First-principles data

At the rev-vdW-DF2 level, SiHF/Mo(110) shows a shortest bond from adsorbate Si to surface Mo of 2.45 Å, a shortest bond from adsorbate H to surface Mo of 1.83 Å, a F-Si bond length within the adsorbate of 1.61 Å and a Si-H bond length within the adsorbate of 1.71 Å.